TASK on r²SCAN geometries gives ZnO (P63mc) at a doping level of 1.2×10²¹ cm⁻³ (2.78% substitution of Zn by Nb) (periodic array of neutral dopants, at the undoped r2SCAN lattice, site symmetry m, no spin-orbit coupling) (remark: not checked against measurements; another form is close in energy, and other methods may prefer it) a VBM energy of the doped crystal relative to the pristine VBM, after alignment at the host cores of -0.027 eV, a Bloch character retained by the valence band edge of 87 %, a fraction of the valence band edge state on niobium of 0.1 %, an exchange splitting of the valence band maximum (minority minus majority spin) of 0.004 eV, a CBM energy of the doped crystal relative to the pristine CBM, after alignment at the host cores of -0.040 eV and a spectral weight retained by the conduction band edge of 97 %.
HSE06 on r²SCAN geometries gives heavily molybdenum-doped In₂O₃ (Ia-3) with 6.25% indium-site substitution (1.9×10²¹ cm⁻³) (neutral dopant in a periodic supercell, site coordinated by 6 O, undoped r2SCAN lattice parameters, site symmetry -3, without SOC) (remark: not checked against measurements; another form is close in energy, and other methods may prefer it) a VBM energy of the doped crystal relative to the pristine VBM, after alignment at the host cores of -0.046 eV, a Bloch character retained by the valence band edge of 85 %, a fraction of the valence band edge state on molybdenum of 0.5 % and an exchange splitting of the valence band maximum (minority minus majority spin) of 0.036 eV.
r2SCAN meta-GGA predicts that Si₃Ge (space group P-4m2) in which As replaces 0.694% of the Si atoms (2.5×10²⁰ cm⁻³) (ordered alloy, periodic array of neutral dopants, site beside 2 Si and 2 Ge, at the undoped r2SCAN lattice, site symmetry mm2, no spin-orbit coupling) (remark: not checked against measurements; another form is close in energy, and other methods may prefer it) has a VBM energy of the doped crystal relative to the pristine VBM, after alignment at the host cores of -0.014 eV, a Bloch character retained by the valence band edge of 99 %, a fraction of the valence band edge state on arsenic of 0.4 %, a CBM energy of the doped crystal relative to the pristine CBM, after alignment at the host cores of -0.021 eV, a spectral weight retained by the conduction band edge of 100 % and a percentage contribution of arsenic to the conduction band minimum (CBM) of 0.8 %.
r2SCAN meta-GGA predicts that 4H-SiC:Ga (P63mc, 1.56% of C sites, [Ga] = 7.6×10²⁰ cm⁻³) (neutral dopants periodically arranged on hexagonal sites (4 Si neighbors, symmetry 3m), undoped lattice constants from r2SCAN, SOC omitted) (remark: not checked against measurements; another form is close in energy, and other methods may prefer it) has a VBM energy of the doped crystal relative to the pristine VBM, after alignment at the host cores of -0.124 eV, a Bloch character retained by the valence band edge of 79 %, a fraction of the valence band edge state on gallium of 1.2 %, an exchange splitting of the valence band maximum (minority minus majority spin) of 0.016 eV, a CBM energy of the doped crystal relative to the pristine CBM, after alignment at the host cores of 0.004 eV and a spectral weight retained by the conduction band edge of 97 %.
LAK on r²SCAN geometries predicts that F-43m 3C-SiC with 0.926% Te occupancy of the Si site (4.5×10²⁰ cm⁻³) (periodic charge-neutral doping, pristine r2SCAN lattice constants, SOC not included) (remark: not checked against measurements) has a VBM energy of the doped crystal relative to the pristine VBM, after alignment at the host cores of -0.025 eV, a Bloch character retained by the valence band edge of 99 %, a fraction of the valence band edge state on tellurium of 0.1 %, a CBM energy of the doped crystal relative to the pristine CBM, after alignment at the host cores of -0.118 eV, a spectral weight retained by the conduction band edge of 97 % and a percentage contribution of tellurium to the conduction band minimum (CBM) of 6.8 %.
r2SCAN meta-GGA gives F-43m 3C-SiC with 0.926% Bi occupancy of the Si site (4.5×10²⁰ cm⁻³) (periodic charge-neutral doping, pristine r2SCAN lattice constants, SOC not included) (remark: not checked against measurements) a VBM energy of the doped crystal relative to the pristine VBM, after alignment at the host cores of -0.019 eV, a Bloch character retained by the valence band edge of 99 %, a fraction of the valence band edge state on bismuth of 0.3 %, a CBM energy of the doped crystal relative to the pristine CBM, after alignment at the host cores of -0.015 eV, a spectral weight retained by the conduction band edge of 99 % and a percentage contribution of bismuth to the conduction band minimum (CBM) of 1.9 %.
r2SCAN meta-GGA predicts that ZnO (P63mc) with Sc on 2.78% of the Zn sites (1.2×10²¹ cm⁻³) (periodic array of neutral dopants, at the undoped r2SCAN lattice, no spin-orbit coupling) (remark: not checked against measurements) has a VBM energy of the doped crystal relative to the pristine VBM, after alignment at the host cores of -0.027 eV, a Bloch character retained by the valence band edge of 89 %, a fraction of the valence band edge state on scandium of 0.2 %, a CBM energy of the doped crystal relative to the pristine CBM, after alignment at the host cores of 0.016 eV, a spectral weight retained by the conduction band edge of 99 % and a percentage contribution of scandium to the conduction band minimum (CBM) of 1.1 %.
TASK on r²SCAN geometries predicts that InGaZnO₄ (R3m) containing 3.1×10²¹ cm⁻³ of Hf_In defects (25% of In sites) (crystalline, separate Ga and Zn layers, periodic dopants (q = 0), undoped r2SCAN cell, w/o SOC) (remark: not checked against measurements) has a VBM energy of the doped crystal relative to the pristine VBM, after alignment at the host cores of 0.027 eV, a Bloch character retained by the valence band edge of 98 %, a fraction of the valence band edge state on hafnium of 0.1 %, a CBM energy of the doped crystal relative to the pristine CBM, after alignment at the host cores of 0.024 eV, a spectral weight retained by the conduction band edge of 97 % and a percentage contribution of hafnium to the conduction band minimum (CBM) of 2.6 %.
r2SCAN meta-GGA gives heavily titanium-doped In₂O₃ (Ia-3) with 6.25% indium-site substitution (1.9×10²¹ cm⁻³) (neutral dopant in a periodic supercell, site coordinated by 6 O, undoped r2SCAN lattice parameters, site symmetry 2, without SOC) (remark: not checked against measurements; another form is close in energy, and other methods may prefer it) a VBM energy of the doped crystal relative to the pristine VBM, after alignment at the host cores of -0.062 eV, a Bloch character retained by the valence band edge of 86 %, a fraction of the valence band edge state on titanium of 0.2 %, a CBM energy of the doped crystal relative to the pristine CBM, after alignment at the host cores of 0.104 eV, a spectral weight retained by the conduction band edge of 96 % and a percentage contribution of titanium to the conduction band minimum (CBM) of 1.0 %.
r2SCAN meta-GGA gives InGaZnO4 (R3m) with Al on 6.25% of the Ga sites (7.7×10²⁰ cm⁻³) (crystal with Ga and Zn in separate layers, periodic array of neutral dopants, at the undoped r2SCAN lattice, no spin-orbit coupling) (remark: not checked against measurements) a VBM energy of the doped crystal relative to the pristine VBM, after alignment at the host cores of -0.005 eV, a Bloch character retained by the valence band edge of 99 %, a fraction of the valence band edge state on aluminum of 0.0 %, a CBM energy of the doped crystal relative to the pristine CBM, after alignment at the host cores of 0.028 eV, a spectral weight retained by the conduction band edge of 100 % and a percentage contribution of aluminum to the conduction band minimum (CBM) of 0.5 %.
r2SCAN meta-GGA predicts that 4H-SiC (P63mc) with Ge on 2.08% of the Si sites (1.0×10²¹ cm⁻³) (periodic array of neutral dopants, site beside 4 C (hexagonal), at the undoped r2SCAN lattice, site symmetry 3m, no spin-orbit coupling) (remark: not checked against measurements; another form is close in energy, and other methods may prefer it) has a VBM energy of the doped crystal relative to the pristine VBM, after alignment at the host cores of 0.005 eV, a Bloch character retained by the valence band edge of 99 %, a fraction of the valence band edge state on germanium of 0.8 %, a CBM energy of the doped crystal relative to the pristine CBM, after alignment at the host cores of 0.017 eV, a spectral weight retained by the conduction band edge of 99 % and a percentage contribution of germanium to the conduction band minimum (CBM) of 1.3 %.
HSE06 on r²SCAN geometries gives SiGe (F-43m) with Bi on 3.7% of the Ge sites (8.7×10²⁰ cm⁻³) (ordered alloy, periodic array of neutral dopants, at the undoped r2SCAN lattice, no spin-orbit coupling) (remark: not checked against measurements) a VBM energy of the doped crystal relative to the pristine VBM, after alignment at the host cores of -0.026 eV, a Bloch character retained by the valence band edge of 99 %, a fraction of the valence band edge state on bismuth of 3.4 %, a CBM energy of the doped crystal relative to the pristine CBM, after alignment at the host cores of -0.109 eV, a spectral weight retained by the conduction band edge of 94 % and a percentage contribution of bismuth to the conduction band minimum (CBM) of 5.5 %.
r2SCAN meta-GGA predicts that Si₃Ge (space group P-4m2) in which Sb replaces 2.08% of the Ge atoms (2.5×10²⁰ cm⁻³) (non-SOC calculation, ordered alloy host at its undoped r2SCAN lattice constants, periodic neutral impurity array) (remark: not checked against measurements) has a VBM energy of the doped crystal relative to the pristine VBM, after alignment at the host cores of -0.013 eV, a Bloch character retained by the valence band edge of 99 %, a fraction of the valence band edge state on antimony of 0.7 %, a CBM energy of the doped crystal relative to the pristine CBM, after alignment at the host cores of -0.047 eV, a spectral weight retained by the conduction band edge of 98 % and a percentage contribution of antimony to the conduction band minimum (CBM) of 2.6 %.
r2SCAN meta-GGA gives Si₃Ge (space group P-4m2) in which Sb replaces 3.12% of the Ge atoms (3.8×10²⁰ cm⁻³) (non-SOC calculation, ordered alloy host at its undoped r2SCAN lattice constants, periodic neutral impurity array) (remark: not checked against measurements) a VBM energy of the doped crystal relative to the pristine VBM, after alignment at the host cores of -0.021 eV, a Bloch character retained by the valence band edge of 100 %, a fraction of the valence band edge state on antimony of 1.2 %, a CBM energy of the doped crystal relative to the pristine CBM, after alignment at the host cores of -0.067 eV, a spectral weight retained by the conduction band edge of 97 % and a percentage contribution of antimony to the conduction band minimum (CBM) of 4.0 %.
HSE06 on r²SCAN geometries predicts that ZnO (P63mc) at a doping level of 1.2×10²¹ cm⁻³ (2.78% substitution of Zn by Ca) (periodic charge-neutral doping, pristine r2SCAN lattice constants, SOC not included) (remark: not checked against measurements) has a VBM energy of the doped crystal relative to the pristine VBM, after alignment at the host cores of -0.010 eV, a Bloch character retained by the valence band edge of 96 %, a fraction of the valence band edge state on calcium of 0.2 %, a CBM energy of the doped crystal relative to the pristine CBM, after alignment at the host cores of 0.076 eV, a spectral weight retained by the conduction band edge of 97 % and a percentage contribution of calcium to the conduction band minimum (CBM) of 0.5 %.
HSE06 on r²SCAN geometries predicts that scandium-doped In₂O₃ (Ia-3) containing 9.5×10²⁰ cm⁻³ of substitutional Sc_In (3.12% of that sublattice) (neutral dopant in a periodic supercell, site coordinated by 6 O, undoped r2SCAN lattice parameters, site symmetry 2, without SOC) (remark: not checked against measurements; another form is close in energy, and other methods may prefer it) has a VBM energy of the doped crystal relative to the pristine VBM, after alignment at the host cores of -0.001 eV, a Bloch character retained by the valence band edge of 96 %, a fraction of the valence band edge state on scandium of 0.1 %, a CBM energy of the doped crystal relative to the pristine CBM, after alignment at the host cores of 0.091 eV, a spectral weight retained by the conduction band edge of 98 % and a percentage contribution of scandium to the conduction band minimum (CBM) of 0.6 %.
TASK on r²SCAN geometries predicts that InGaZnO₄ (R3m) containing 3.1×10²¹ cm⁻³ of Ce_In defects (25% of In sites) (crystalline, separate Ga and Zn layers, periodic dopants (q = 0), undoped r2SCAN cell, w/o SOC) (remark: not checked against measurements; dopant states pin the Fermi level, so the carrier count is an estimate) has a VBM energy of the doped crystal relative to the pristine VBM, after alignment at the host cores of -0.002 eV, a Bloch character retained by the valence band edge of 98 %, a fraction of the valence band edge state on cerium of 0.2 %, an exchange splitting of the valence band maximum (minority minus majority spin) of 0.001 eV, a CBM energy of the doped crystal relative to the pristine CBM, after alignment at the host cores of 0.280 eV and a spectral weight retained by the conduction band edge of 88 %.
LAK on r²SCAN geometries gives heavily doped Si (Fd-3m) with Sn substituting for 1.56% of the host atoms (7.7×10²⁰ cm⁻³) (periodic charge-neutral doping, pristine r2SCAN lattice constants, SOC not included) (remark: not checked against measurements) a VBM energy of the doped crystal relative to the pristine VBM, after alignment at the host cores of 0.045 eV, a Bloch character retained by the valence band edge of 97 %, a fraction of the valence band edge state on tin of 5.0 %, a CBM energy of the doped crystal relative to the pristine CBM, after alignment at the host cores of 0.000 eV, a spectral weight retained by the conduction band edge of 99 % and a percentage contribution of tin to the conduction band minimum (CBM) of 2.1 %.
TASK on r²SCAN geometries predicts that InGaZnO₄ (R3m) containing 3.1×10²¹ cm⁻³ of La_In defects (25% of In sites) (crystalline, separate Ga and Zn layers, periodic dopants (q = 0), undoped r2SCAN cell, w/o SOC) (remark: not checked against measurements) has a VBM energy of the doped crystal relative to the pristine VBM, after alignment at the host cores of -0.002 eV, a Bloch character retained by the valence band edge of 97 %, a fraction of the valence band edge state on lanthanum of 0.3 %, a CBM energy of the doped crystal relative to the pristine CBM, after alignment at the host cores of 0.320 eV, a spectral weight retained by the conduction band edge of 87 % and a percentage contribution of lanthanum to the conduction band minimum (CBM) of 0.8 %.
TASK on r²SCAN geometries predicts that SiGe (F-43m) with In on 3.12% of the Si sites (7.3×10²⁰ cm⁻³) (ordered alloy, periodic array of neutral dopants, at the undoped r2SCAN lattice, no spin-orbit coupling) (remark: not checked against measurements) has a VBM energy of the doped crystal relative to the pristine VBM, after alignment at the host cores of 0.177 eV, a Bloch character retained by the valence band edge of 89 %, a fraction of the valence band edge state on indium of 5.1 %, a CBM energy of the doped crystal relative to the pristine CBM, after alignment at the host cores of 0.053 eV, a spectral weight retained by the conduction band edge of 97 % and a percentage contribution of indium to the conduction band minimum (CBM) of 0.8 %.
r2SCAN meta-GGA predicts that heavily doped Ge (Fd-3m) with P substituting for 0.781% of the host atoms (3.4×10²⁰ cm⁻³) (non-SOC calculation, ordered array of neutral impurities, host at its undoped r2SCAN lattice constants, conduction band edge defined at L) (remark: not checked against measurements) has a VBM energy of the doped crystal relative to the pristine VBM, after alignment at the host cores of -0.033 eV, a Bloch character retained by the valence band edge of 99 %, a fraction of the valence band edge state on phosphorus of 0.5 %, a CBM energy of the doped crystal relative to the pristine CBM, after alignment at the host cores of -0.058 eV, a spectral weight retained by the conduction band edge of 95 % and a percentage contribution of phosphorus to the conduction band minimum (CBM) of 1.4 %.
HSE06 on r²SCAN geometries gives InGaZnO₄ (R3m) containing 1.4×10²¹ cm⁻³ of F_O defects (2.78% of O sites) (crystal with Ga and Zn in separate layers, periodic array of neutral dopants, site beside 1 Ga and 3 Zn, at the undoped r2SCAN lattice, site symmetry m, no spin-orbit coupling) (remark: not checked against measurements; another form is close in energy, and other methods may prefer it) a VBM energy of the doped crystal relative to the pristine VBM, after alignment at the host cores of -0.113 eV, a Bloch character retained by the valence band edge of 82 %, a fraction of the valence band edge state on fluorine of 0.2 %, a CBM energy of the doped crystal relative to the pristine CBM, after alignment at the host cores of -0.214 eV, a spectral weight retained by the conduction band edge of 99 % and a percentage contribution of fluorine to the conduction band minimum (CBM) of 0.4 %.
HSE06 on r²SCAN geometries predicts that 4H-SiC (P63mc) with a substitutional Bi concentration of 1.0×10²¹/cm³ (2.08% of Si lattice sites) (dopants: neutral and periodic, site: quasi-cubic, neighbors: 4 C, lattice: undoped r2SCAN, site symmetry: 3m, SOC: off) (remark: not checked against measurements; another form is close in energy, and other methods may prefer it) has a VBM energy of the doped crystal relative to the pristine VBM, after alignment at the host cores of -0.023 eV, a Bloch character retained by the valence band edge of 96 %, a fraction of the valence band edge state on bismuth of 0.9 %, an exchange splitting of the valence band maximum (minority minus majority spin) of 0.013 eV, a CBM energy of the doped crystal relative to the pristine CBM, after alignment at the host cores of -0.107 eV and a spectral weight retained by the conduction band edge of 94 %.
r2SCAN meta-GGA predicts that 3C-SiC (F-43m) with N on 1.56% of the Si sites (7.6×10²⁰ cm⁻³) (periodic array of neutral dopants, at the undoped r2SCAN lattice, site symmetry 3m, no spin-orbit coupling) (remark: not checked against measurements) has a VBM energy of the doped crystal relative to the pristine VBM, after alignment at the host cores of -0.003 eV, a Bloch character retained by the valence band edge of 83 %, a fraction of the valence band edge state on nitrogen of 0.9 %, an exchange splitting of the valence band maximum (minority minus majority spin) of -0.085 eV, a CBM energy of the doped crystal relative to the pristine CBM, after alignment at the host cores of 0.058 eV and a spectral weight retained by the conduction band edge of 94 %.